Simulation summary

| Crystal | System | Method | Remark | CBM depth below vacuum [eV] |
|---|---|---|---|---|
| MgPbO<sub>2</sub> | two-dimensional structure | HSE06@PBE | doubtful | 1.85 |